Compound & Space group & Case & experiment & Theory & Remark & Result \\
\hline
ilmenite-type magnesium metastannate & - & - & MgSnO3 (phase not stated): static permittivity 33 (ceramic, 293 K, at 1 MHz) & r2SCAN meta-GGA & - & static k value 9.9 \\
MgTi4N5 & Immm & - & - & r2SCAN meta-GGA & - & ρ(300 K) for 8 nm × 8 nm wire (r2SCAN, SOC-corrected where applicable) 32.2 μΩ cm; Drude relaxation time at 300 K (r2SCAN, with any spin-orbit correction) 5.6 fs; ρ_ph(77 K) from Ziman's formula (r2SCAN, with any SOC correction) 2.87 μΩ cm; Drude plasma frequency from r2SCAN, SOC-corrected where applicable 5.11 eV; phonon-limited TCR at 300 K 0.433 % per K; resistivity along the most resistive direction divided by that along the least resistive (r²SCAN, any spin-orbit correction included) 2.02 \\
ScGa2 & Cmmm & - & - & r2SCAN meta-GGA & - & shear modulus 60 GPa; modulus of elasticity in tension 145 GPa \\
Zr5In4Al & P4/m & - & - & r2SCAN meta-GGA & - & K_0 102 GPa \\
GeSb4S7 & P-3m1 & - & - & r2SCAN+rVV10 & - & formation energy per atom -0.23 eV/atom \\
Na2Co12Si7 & P-6 & - & - & r2SCAN meta-GGA & - & maximum atomic magnetic moment μ_max 1.25 μ_B; magnetization 0.00 T; Fermi-level spin polarization magnitude 0.00 %; min(E_non-FM) − E_FM -10 meV per magnetic atom \\
strontium zinc oxide & Pnma & - & - & r2SCAN meta-GGA & - & density ρ 5.58 g/cm^3; energy relative to the most stable decomposition products -13 meV atom⁻¹; cohesive energy per atom 4.54 eV/atom \\
YSbTe & Pnma & carriers: electrons, per-atom: 0.1 & - & r2SCAN meta-GGA & the doped crystal may be unstable & r2SCAN superconducting transition temperature at a doping of 0.1 electrons per atom 9.4 K; superconducting critical temperature T_c at an electron doping of 0.1 per atom (anisotropic theory, r2SCAN) 9.8 K; EPC constant λ at an n-type doping level of 0.1 electrons/atom (r2SCAN) 1.16; ω_log (r2SCAN, electron doping of 0.1 e/atom) 8.8 meV \\
CuPdSbS3 & P2_12_12_1 & - & - & r2SCAN meta-GGA & - & average volume per atom 20.1 Å³/atom \\
Ag2HgSiTe2Se2 & C2 & - & - & Boltzmann equation in r2SCAN & - & mean ratio of phonon line width to phonon frequency at 300 K (DFT-BTE, r2SCAN) 10.45 % \\
MgPd2In & Fm-3m & - & - & r2SCAN meta-GGA & - & formation energy per atom -0.70 eV/atom \\
La3Cu4Ga4 & Immm & - & - & r2SCAN meta-GGA & - & K_0 79 GPa \\
Th3In & Pm-3m & - & - & r2SCAN meta-GGA & - & ratio of the second-largest to the largest principal plasma energy 1; flat-surface solar absorptance 28 %; visible light transmission (VLT) at 10 nm film thickness 12 %; −Re(ε)/Im(ε) at a wavelength of 532 nm 0.67; reflectance R at λ = 532 nm 71 %; 532 nm reflectivity contrast between light polarizations 0 points \\
BeZnSi2P4 & I-4 & - & - & r2SCAN+rVV10 & - & theoretical E_P at the smallest direct gap 0.00 eV \\
strontium pyrotantalate & C2/m & - & - & r2SCAN meta-GGA & without LO-TO splitting & highest Γ-point phonon frequency 889 cm⁻¹ \\
ZnBe3Se4 & P-43m & - & - & perturbation theory (r2SCAN) & - & high-frequency dielectric constant used as input to AMSET 5.8 \\